reaction Hf(N(CH3)2)3(Cp)* → Hf(N(CH3)2)2(Cp)* + N(CH3)2* on Si-terminated HfSi(210) (axes b < c < a) / rev-vdW-DF2 (remark: DFT didn't follow the whole path) / breaking Hf-N bond distance at the TS 3.20 Å / transition-state imaginary-mode wavenumber with immobile slab atoms, sign dropped 57 cm-1 / q_Bader(ads) at the TS -0.28 e / change in forward activation energy on including zero-point energy 0.02 eV